Simulation summary

SiO2 (space group #152) ((0001) biaxial strain, ε = +3.6%) was studied in PBEsol, where its strain energy Es equals 7.350 meV atom⁻¹ and its avg. in-plane stress (+ = tension) equals 2.433 GPa.